Computed values

Q: What does DFT-HSE06 give for Hf₂ZrGa₃Al₆ (Fmmm)?
A: The volume is 17 Å³/atom.

Q: What does DFT-PBEsol give for CuZnBi (F-43m)?
A: The lowest optical phonon at the zone centre (negative if imaginary) is 97.74 cm⁻¹.

Task: estimate the BEEF-vdW result for SnGeSeTe (R3m) (+1.5% biaxial strain in the (0001) plane).
Answer: energy relative to the unstrained cell 2.597 meV/atom and mean in-plane stress, positive in tension 0.946 GPa

Q: What does DFT-r2SCAN give for ordered In₀.₂₅Ga₀.₇₅P₀.₂₅Sb₀.₇₅ (P3m1) (-1% [11̄00] uniaxial strain)?
A: The density of states within about 0.2 eV of the Fermi level is 0.064 states/eV per atom, the energy relative to the unstrained cell is 0.677 meV/atom and the uniaxial stress, positive in tension is -0.776 GPa.

Q: What does MACE-MPA-0 (machine-learned potential) give for AgAlTe2 (R-3m)?
A: The bulk modulus is 49 GPa.

Q: What does DFT-r2SCAN give for Al2Pd3Zn (P4/mmm) (remark: without LO-TO splitting)?
A: The highest zone-center phonon is 311 cm-1.

Q: What does r²SCAN+D3(BJ) give for ordered Na₀.₂₅Li₀.₇₅HSe (C2) (remark: doubtful: it includes the strain energy of another functional's geometry)?
A: The energy of mixing from LiHSe and NaHSe in the Cc structure is 6.318 meV/atom.

Task: estimate the DFT-PBEsol result for Ag₃In₂GaTe₆ (C2).
Answer: transverse speed of sound in a polycrystal 1.545 km/s and elastic Debye temperature 163.2 K

Task: estimate the optB86b-vdW result for ordered In₀.₂Ga₀.₄Al₀.₄As (R3m) (remark: doubtful: it includes the strain energy of another functional's geometry).
Answer: formation energy -0.3 eV/atom

Q: What does MS0 give for half-Heusler TiIrAs (F4̄3m)?
A: The formation energy is -0.9 eV/atom.

Q: What does DFT-PBEsol give for CaCdSn₂O₆ (Imm2)?
A: The formation energy is -1.9 eV/atom.

Task: estimate the DFT-r2SCAN result for Zn₃TeS₂ (I2₁2₁2₁) (remark: without LO-TO splitting).
Answer: highest zone-center phonon 323 cm-1

Task: estimate the rev-vdW-DF2 result for LaPtZn (P6̄m2).
Answer: elastic constant C13 59.23 GPa, elastic constant C33 98.29 GPa, elastic constant C44 23.06 GPa, Poisson's ratio (Hill average) 0.418, longitudinal speed of sound in a polycrystal 3.324 km/s and transverse speed of sound in a polycrystal 1.249 km/s

Task: estimate the OFR2 result for AuSbO2 (P21/m).
Answer: volume 16 Å³/atom

Q: What does r²SCAN+rVV10 give for Sr₂MnZnO₂S₂ (Cm)?
A: The largest spin moment on one atom is 3.903 μB.

Q: What does DFT-PBEsol give for ordered Ba₀.₂Sr₀.₄Ca₀.₄Te (C2/m)?
A: The mean electronic relative permittivity is 6.540 and the long-wavelength refractive index (mean over directions) is 2.557.

Task: estimate the DFT-r2SCAN result for LuNbO₄ (P2₁/c).
Answer: density 7.211 g/cm³, mean distance to the nearest neighbour 2.005 Å, lattice constant a 5.805 Å, lattice constant b 4.907 Å, lattice constant c 5.768 Å and β of the conventional cell 111.5 °

Q: What does PBEsol+D3(BJ)+SOC give for ordered CsLi₂P₀.₅Sb₀.₅ (Pmm2)?
A: The volume is 25 Å³/atom.

Task: estimate the HSE12 result for Be5Pt (F-43m) (-3.6% biaxial strain in the (001) plane, other dimensions held).
Answer: calculated band gap 0.5 eV

Q: What does AM05 give for Mg₄RhAg (P4/mmm)?
A: The density of states within about 0.2 eV of the Fermi level is 0.293 states/eV per atom.

Q: What does DFT-HSE06 give for Rh2In3 (P-3m1) (-2.4% uniaxial strain along [0001], other dimensions held)?
A: The lowest optical phonon at the zone centre (negative if imaginary) is 107.3 cm⁻¹.

Q: What does DFT-r2SCAN give for ordered NaBeAs₀.₅P₀.₅ (C2/m)?
A: The static dielectric constant is 11.

Q: What does DFT-r2SCAN give for Rb₂GeCl₂Br₄ (C2/m)?
A: The lowest optical phonon at the zone centre (negative if imaginary) is 14.93 cm⁻¹.

Q: What does DFT-PBEsol give for ordered Hf₀.₅Zr₀.₅V₅ (C2/m) (+1.6% biaxial strain parallel to (001), zero out-of-plane strain)?
A: The density of states within about 0.4 eV of the Fermi level is 1.654 states/eV per atom, the energy relative to the unstrained cell is 7.395 meV/atom and the mean in-plane stress, positive in tension is 5.048 GPa.